First-principles data

| Compound | System | Method | Remark | ⁶⁷Zn Fermi contact parameter a [MHz] | b(⁶⁷Zn) (hyperfine convention A∥ = a + 2b) [MHz] |
|---|---|---|---|---|---|
| OZn | Ag_Zn–N_O, charge 0, spin 1, about C1 symmetry, nucleus: Zn with 3 O at 1.95 Å and 1 N at 2.08 Å, 2.08 Å from the atom with the most spin | r²SCAN on HSE06 geometries | the ground state is unsure; the isotropic part lacks core polarization | -9.57 | 3.96 |